{"formula": "In6GaPAs6", "sg": "P1, No. 1", "case": "neutral Ga-on-As antisite defect (GaAs) (site 3 of 6), 42-atom cell, from the pure elements", "xc": "PET-OMat-S (machine-learned potential)", "ΔE_f [eV]": 1.67}